Q: What does RPBE-D3//r2SCAN+rVV10 give for atomic S adsorbed on bare monoclinic HfO2(-111) (coverage 0.76 per nm²) (remark: not checked against measurements)?
A: The adsorption energy (negative if bound) is -2.32 eV.

Task: estimate the rev-vdW-DF2 result for HI adsorbed on the Ru(0001) surface with 2.5 preadsorbed acetylacetonate ligands per nm² (1.59 nm² cell, acac: acetylacetonate) (remark: this method missed its lab check on clean surfaces; an adsorbed state may be short-lived; only a state on top of the layer, and a chemisorbed one may have been missed).
Answer: adsorption energy (negative if bound) -0.50 eV

Task: estimate the vdW-DF2 result for C2H5SH adsorbed on bare Au(111) (coverage 0.86 per nm², intact) (remark: the same calculation in r2SCAN+rVV10 missed its lab check; the real surface's reconstruction is left out).
Answer: adsorption energy (negative if bound) -0.58 eV

Q: What does HSE06-D3//r2SCAN+rVV10 give for Si2Cl6 adsorbed on Si(111), with one Cl on each top Si atom (coverage 0.87 per nm², intact) (remark: not checked against measurements)?
A: The adsorption energy (negative if bound) is -0.45 eV.

Q: What does r2SCAN+rVV10//rev-vdW-DF2 give for AlH3(N(CH3)3) adsorbed on Al-terminated Al3Ta(110) precovered with 8.6 CH3O per nm² (1.4 nm² cell) (remark: the same calculation in rev-vdW-DF2 missed its lab check on clean surfaces; an adsorbed state may be short-lived; it may split as it lands; the layer has a lower arrangement that the search missed)?
A: The adsorption energy (negative if bound) is -0.35 eV.

Task: estimate the HSE06-D3//r2SCAN+rVV10 result for acetylacetone (enol) adsorbed on hydroxylated monoclinic ZrO2(001), with 7.5 bridging OH per nm² (coverage 0.93 per nm², intact) (remark: not checked against measurements; at best metastable, as a reacted form is lower in r2SCAN+rVV10).
Answer: adsorption energy (negative if bound) -1.11 eV

Q: What does rev-vdW-DF2 give for Ru(EtCp)2 adsorbed on Al-terminated RuAl(100) precovered with 1.9 CH3CH(CH2)CH3 per nm² (1.61 nm² cell) (remark: this method missed its lab check on clean surfaces)?
A: The adsorption energy (negative if bound) is -1.14 eV and the change in adsorption energy from the clean surface (positive if weaker) is -0.39 eV.

Task: estimate the r2SCAN+rVV10//rev-vdW-DF2 result for SiCl4 adsorbed on Si-terminated tetragonal MoSi2(112) precovered with 8.1 CO per nm² (1.24 nm² cell) (remark: the same calculation in rev-vdW-DF2 missed its lab check on clean surfaces; the surface itself rearranges; the layer rearranges into a lower form than its reference; an adsorbed state may be short-lived; the layer has a lower arrangement that the search missed; may include a further rebuilding of the surface).
Answer: adsorption energy (negative if bound) -0.54 eV and change in adsorption energy from the clean surface (positive if weaker) -0.11 eV

Q: What does optB88-vdW//rev-vdW-DF2 give for Rh(acac)(CO)2 adsorbed on Rh(211) precovered with 7.3 CO per nm² (1.78 nm² cell, acac: acetylacetonate) (remark: the same calculation in rev-vdW-DF2 missed its lab check on clean surfaces)?
A: The adsorption energy (negative if bound) is -2.40 eV.

Task: estimate the HSE06-D3//r2SCAN+rVV10 result for C2H4 adsorbed on Si0.5Ge0.5(100), with OH on each dimer's Si and H on its Ge, on alternate sides of the row (coverage 0.82 per nm², intact) (remark: not checked against measurements; one random arrangement of the alloy; at best metastable, as a reacted form is lower in r2SCAN+rVV10).
Answer: adsorption energy (negative if bound) -0.37 eV

Q: What does r2SCAN+rVV10//rev-vdW-DF2 give for HCOOH adsorbed on the Ir(111) surface precovered with 3.9 × 10^14 CO/cm² (1.03 nm² cell) (remark: the same calculation in rev-vdW-DF2 missed its lab check on clean surfaces)?
A: The adsorption energy (negative if bound) is -0.93 eV and the change in adsorption energy from the clean surface (positive if weaker) is 0.03 eV.

Task: estimate the rev-vdW-DF2 result for Co(iPr-amd)2 adsorbed on Si-terminated CoSi2(111) precovered with 6.1 H per nm² (1.49 nm² cell, iPr-amd: N,N'-diisopropylacetamidinate) (remark: this method missed its lab check on clean surfaces).
Answer: adsorption energy (negative if bound) -2.00 eV and change in adsorption energy from the clean surface (positive if weaker) 0.64 eV

Task: estimate the HSE06-D3//r2SCAN+rVV10 result for octafluorocyclobutane adsorbed on fluorinated bixbyite Y2O3(111), with 3.1 bridging F per nm² (coverage 0.52 per nm², intact) (remark: not checked against measurements).
Answer: adsorption energy (negative if bound) -0.53 eV

Q: What does RPBE-D3//r2SCAN+rVV10 give for HBr adsorbed on β-Si3N4(0001) with 6.0 Cl and 6.0 NH per nm² (coverage 0.67 per nm², intact) (remark: not checked against measurements)?
A: The adsorption energy (negative if bound) is -0.17 eV.

Task: estimate the r2SCAN+rVV10//rev-vdW-DF2 result for CH3CHCHN(CH3)CH3 on Al-terminated Ni2Al3(10-11) (remark: the same calculation in rev-vdW-DF2 missed its lab check).
Answer: adsorption energy (negative if bound) -2.36 eV and formation energy (against CH4(g), NH3(g) and H2(g)) 3.28 eV

Q: What does r2SCAN+rVV10//rev-vdW-DF2 give for SiH2Cl2 adsorbed on Si-terminated IrSi(011) (axes b < a < c) precovered with 5.1 F per nm² (1.57 nm² cell) (remark: the same calculation in rev-vdW-DF2 missed its lab check on clean surfaces; it may split as it lands)?
A: The adsorption energy (negative if bound) is -0.70 eV.

Task: estimate the r2SCAN+rVV10//rev-vdW-DF2 result for Mo(PhEt)2 adsorbed on Mo(321) precovered with 9.0 NH per nm² (1.67 nm² cell, PhEt: ethylbenzene) (remark: the same calculation in rev-vdW-DF2 missed its lab check on clean surfaces; the search may have missed a lower arrangement of the layer).
Answer: adsorption energy (negative if bound) -0.86 eV

Q: What does r2SCAN+rVV10//rev-vdW-DF2 give for Ni(CH2CHCH2)2 adsorbed at 4.8 I nm⁻² precoverage on the Ni-terminated δ-Ni2Si(100) surface (axes b<a<c) (1.05 nm² cell) (remark: the same calculation in rev-vdW-DF2 missed its lab check on clean surfaces; close to its periodic image, so may depend on the cell's size)?
A: The adsorption energy (negative if bound) is -1.20 eV.

Task: estimate the HSE06-D3//r2SCAN+rVV10 result for SiH2(NEt2)2 adsorbed on bare Cu2O(111) (coverage 0.81 per nm², intact) (remark: not checked against measurements; at best metastable, as a reacted form is lower in r2SCAN+rVV10).
Answer: adsorption energy (negative if bound) -2.38 eV

Task: estimate the ωB97M-V//r2SCAN+rVV10 result for SiH3(NMe2) adsorbed on bare 4H-SiC(11-20) (coverage 0.93 per nm², intact) (remark: the same calculation in r2SCAN+rVV10 missed its lab check; at best metastable, as a reacted form is lower in r2SCAN+rVV10).
Answer: adsorption energy (negative if bound) -1.89 eV

Task: estimate the rev-vdW-DF2 result for SiHCl3* on NiSi(010) (Ni/Si termination, cell with b < a < c) (remark: this method missed its lab check; some starts fell apart, so it may be short-lived).
Answer: adsorption energy (negative if bound) -1.02 eV and formation energy (against HCl(g), SiH4(g) and H2(g)) -3.44 eV

Q: What does r2SCAN+rVV10//rev-vdW-DF2 give for AlCl2I on Al-terminated NiAl(100) (remark: the same calculation in rev-vdW-DF2 missed its lab check; some starts fell apart, so it may be short-lived)?
A: The adsorption energy (negative if bound) is -3.07 eV and the formation energy (against Al(s), HCl(g), HI(g) and H2(g)) is -6.08 eV.

Q: What does r2SCAN+rVV10//rev-vdW-DF2 give for WO2Cl2 adsorbed on Si-terminated tetragonal WSi2(112) precovered with 5.6 I per nm² (1.24 nm² cell) (remark: the same calculation in rev-vdW-DF2 missed its lab check on clean surfaces; the surface itself rearranges; the layer rearranges into a lower form than its reference; an adsorbed state may be short-lived; may include a further rebuilding of the surface)?
A: The adsorption energy (negative if bound) is -1.68 eV.

Task: estimate the RPBE-D3//r2SCAN+rVV10 result for acetylacetone (enol) adsorbed on α-cristobalite SiO2(101) with 4.9 OCH3 per nm² (coverage 0.61 per nm², intact) (remark: not checked against measurements; distant slab atoms move, so it may depend on the cell's size).
Answer: adsorption energy (negative if bound) -0.47 eV